Ti4InSnC2 (P-6m2), neutral Ti vacancy (site 1 of 2), 32-atom cell, from the pure elements | PBEsol | formation enthalpy 4.44 eV
La-Ir-Au-Al compound LaIrAuAl5 (Imm2), neutral missing Au atom, 32-atom cell, from the pure elements | PET-OMAD-S (machine-learned potential) | formation enthalpy 1.91 eV
beryllium copper chloride (BeCu2Cl4) (I-42m), neutral missing Cu atom, 35-atom cell, from the pure elements | PET-OMat-S (machine-learned potential) | formation enthalpy -0.66 eV
Sc2SiS (Cmcm), neutral Si self-interstitial, 32-atom cell, from the pure elements | PBEsol | formation enthalpy 4.37 eV